With r²SCAN+rVV10, we obtain for a neutral Sb atom on N's site in bare (11-20) face of AlN (1.07 nm² cell) (remark: includes a rearrangement of the surface) a mean length of the Sb atom's bonds to the host (in the top atomic layer) of 2.67 Å, a mean length of the Sb atom's bonds to the host (in the second atomic layer) of 2.69 Å, a mean length of the Sb atom's bonds to the host (in the third atomic layer) of 2.76 Å and a mean length of the Sb atom's bonds to the host (in the fourth atomic layer) of 2.53 Å.

Calculations on an O atom (neighbours Ga at 1.87 Å (which has 5 O), Ga at 1.95 Å (6 O), Ga at 2.06 Å (6 O), Ga at 2.09 Å (5 O)) in amorphous In-Ga-O with In:Ga = 1:5 (defect-free, quenched sample 2, 1 eV broadening, energy scale calibrated to ZnO's measured peak) with LAK with a full core hole on r²SCAN geometries (remark: such values missed their lab check; a learned potential made the glass) yield a photon energy at which the O K-edge absorption cross section first reaches 0.25 Mb of 533.09 eV, a centre of gravity of the oxygen K-edge X-ray absorption spectrum over 528–548 eV of 539.20 eV, an O K-edge XAS peak position (1st of 3 peaks) of 535.2 eV, an O K-edge XAS peak position (peak 2 of 3) of 538.1 eV and a photon energy at the 3rd of 3 O K-edge absorption maxima of 541.5 eV.

With r²SCAN+rVV10, we obtain for OH adsorbed on fluorinated α-Al2O3(1-102) with 8.2 terminal F and 8.2 bridging F per nm² (coverage 0.82 per nm², intact) (remark: not checked against measurements; the gap nearly closes, so it's sensitive to the cell and method; the surface is metastable, as it has a lower form; a bond of the surface opens) an adsorption energy E_ads (negative = exothermic) of -1.68 eV.

Calculations on the sublimation Hf2(C7H17N2O)2(OEt)6(s) → Hf2(C7H17N2O)2(OEt)6(g) (C7H17N2O has SMILES CN(C)CC([O-])CN(C)C) (molecular crystal, space group P-1, 2 formula units per primitive cell, hypothetical packing copied from the Ti analogue, an ordered model of a disordered crystal) with r²SCAN-D4//rev-vdW-DF2 (remark: the same calculation in rev-vdW-DF2 missed its lab check on differences between like compounds) yield a ΔE_sub (static, no vibrations) of 170.7 kJ/mol, an estimated sublimation enthalpy ΔH_sub at 298 K (static ΔE_sub − 2RT) of 165.7 kJ/mol and a D4 contribution to ΔE_sub (static) of 116.8 kJ/mol.

Calculations on an ordered monolayer of the carboxylic acid C7H6O2 (R-COOH → RCOO* + H*, R = phenyl, H* on a surface anion) on pristine (10-10) face of GaN (3.04 molecules per nm², 1 per cell) with rev-vdW-DF2 yield an avg. no. of bonds to substrate of 2 per molecule and an average O–Ga bond length (molecule–surface) of 2.00 Å.

Calculations on Pd incorporated on the Zr sublattice (Pd_Zr) in monoclinic zirconia (charge -3, spin 1/2, about C1 symmetry, nucleus: O with 3 Zr at 2.06 to 2.20 Å and 1 Pd at 2.12 Å, 2.12 Å from the atom with the most spin) with PBEsol on HSE06 geometries yield an isotropic ¹⁷O HFCC of -32.2 MHz, a ¹⁷O anisotropic hfi parameter (A∥ − a)/2 of -6.62 MHz, a ¹⁷O nuclear quadrupole coupling e²Qq/h of -1.54 MHz and a Voronoi spin population of the atom of 0.045 electrons.

With r²SCAN+rVV10, we obtain for the reaction O-SiCl3* + H2O2 → O-SiCl2(OOH)* + HCl (co-reactant's ligand exchange; following O-H* + SiCl4 → O-SiCl3* + HCl; the grafted Si is bonded to one O of the surface) on α-cristobalite SiO2(101) surface with 4.9 single silanol groups/nm² (1.63 nm² cell) (remark: this method missed its lab check on barriers) an Ea (from the adsorbed state) of 0.86 eV, an E(TS) − E(separated reactants) of 0.15 eV and an Ea,rev (from adsorbed products) of 0.72 eV.

With r2SCAN meta-GGA, we obtain for Zn solute in zirconium disilicide in Cmcm, orthorhombic (rich limits set by the pure elements or spontaneous vacancies, ignoring other compounds) (remark: this method missed its lab check) an equilibrium activation energy for diffusion by the Si vacancy mechanism, relative to its most stable site (Zr-rich limit) of 1.48 eV and an equilibrium activation energy Q for diffusion via Si vacancies in the Si-rich limit, measured from its lowest-energy site of 2.27 eV.

Calculations on the removal of one surface atom as SiCl(g) on clean adatom/rest-atom reconstructed Si(111)-(2×2) after uptake of 2.0 HCl/nm² (1.53 nm² cell) with RPBE//r²SCAN+rVV10 (remark: not checked against measurements; a rebuilt layer, which a real surface needn't reach; an upper bound) yield an energy of removal at the most favourable site found, using surface ligands where any are needed of 4.24 eV.

Calculations on crystalline Y(C17H29)(C8H8) (molecular crystal, space group P21/c, 4 formula units per primitive cell) with rev-vdW-DF2 yield a d_avg(Y–C) of 2.582 Å, a shortest H···H contact between neighboring molecules of 2.09 Å, a closest intermolecular C···H contact of 2.76 Å and a shortest C···C contact between neighboring molecules of 3.35 Å.

Calculations on a surface Ni atom (bonded to 4 Si, and to N of the adsorbate; 0.4 Å above the adsorbate-free surface's top heavy atom) beside intact adsorbed Hf(NEtMe)4 on pristine NiSi(010) in the Pnma setting with b as the smallest lattice parameter (coverage 0.44 per nm²) with RPBE ΔSCF on r²SCAN+rVV10 geometries (remark: its lab check passed, but had no case like this; the thin slab distorts; the surface is metastable, as it has a lower form) yield an EB(Ni 2p3/2) − EB(substrate Ni 2p3/2) of -0.62 eV.

Calculations on Cl/1H-MoS2 (one Cl atom, free-standing monolayer, one top-side V_S) (where it lands from below) with RPBE-D3(0) on r²SCAN+rVV10 geometries yield a M_tot (spin) of 1 μ_B.